ScNbGa2Sb2(010) surface [Amm2] (3.9 Å film) was studied in DFT-PBEsol (remark: doubtful), where its density of electronic states g(E) within roughly 0.2 eV on either side of the Fermi level equals 1.033 states/eV per atom.